Calculated properties

## monoclinic Li6C3Cl2 [P2_1/c, #14]
HSE06 results
calculated band gap: 3.13 eV

## monoclinic Al6Sb4Te3 [Cc, #9]
r²SCAN+rVV10 results
density: 4.35 g/cm³
energy above competing phases: 2 meV/atom
cohesive energy: 3.51 eV/atom

## orthorhombic KBa2Ag3Te6 [Immm, #71]
r²SCAN+rVV10 results
formation energy: -0.95 eV/atom

## orthorhombic BOF (boron oxyfluoride) [Pca2_1, #29]
r2SCAN results
static dielectric constant: 3.9

## (210) orthorhombic Y2CrO5 surface [Pnma, #62]
r2SCAN results
ionization potential: 4.61 eV

## trigonal BaMgSn2Te2O12 [P312, #149]
HSE06 results
calculated band gap: 4.29 eV

## orthorhombic Be2GeSiN4 [Pmc2_1, #26]
HSE06 results
formation energy: -0.99 eV/atom

## La3InPo6 [Cmc21], (110) surface
r2SCAN results
ionization potential: 4.50 eV

## orthorhombic CsKTiMoN4 [Pca2_1, #29]
r2SCAN results
magnetic moment: 0.00 μB/atom

## Ru2ZrSi [Fm-3m], temperature: 300
r2SCAN results
lattice thermal conductivity along c at 300 K by the Boltzmann equation in r2SCAN: 16.25 W/(m K)

## orthorhombic Ca2Pd4Sn3 [Cmce, #64]
r2SCAN results
width of the hyperbolic range of photon energy: 0.00 eV
chroma C*: 14
lightness L*: 80
redness a*: 2
yellowness b*: 14
least plasma energy over polarisations: 3.77 eV

## tetragonal Ba4PtBi2 [I-42d, #122]
r²SCAN+rVV10 results
bulk modulus: 29 GPa

## rhombohedral Ba2PbSbO6 [R-3, #148]
r2SCAN results
contrast of the reflectance between polarisations at 555 nm: 1 points

## orthorhombic SnNb3O8 [Pmmm, #47]
r²SCAN, from the Fermi surface results
mean plasma frequency: 3.67 eV

## AgZn4Pd2AuO8 [Pmmm], temperature: 300
Boltzmann equation in r²SCAN results
mean lattice thermal conductivity at 300 K by the Boltzmann equation in r2SCAN: 11.94 W/(m K)
lattice thermal conductivity in r2SCAN at 300 K in the worst direction: 6.41 W/(m K)
ratio of the lattice thermal conductivity in r2SCAN at 300 K in the best direction to that in the worst: 3.3
mean width of the phonons, as a share of their frequency, in r2SCAN at 300 K: 1.1 %
share of the lattice thermal conductivity that is tunnelling between modes at 300 K by the Boltzmann equation in r2SCAN: 2.05 %

## chalcopyrite copper iron selenide
r2SCAN results
free path beyond which half of the heat is carried at 300 K by the Boltzmann equation in r2SCAN: 256.7 nm
share of the heat-carrying phonons' scattering that is by four-phonon collisions in r2SCAN at 300 K: 21 %